Compound & Symmetry & Method & Density of states within about 0.2 eV of the Fermi energy [states/eV per atom] & Mean carrier speed at the Fermi energy [10⁵ m/s] \\
\hline
trigonal In$_2$F & #164 & LDA & 0.323 & 9.536 \\